DFT results

We ran r2SCAN+D4 on thiourea (thiocarbamide) (Pnma, orthorhombic) (under an applied pressure of 4 GPa) (remark: doubtful) and found that its hole mass (harmonic mean over directions) is 1.042 m_e.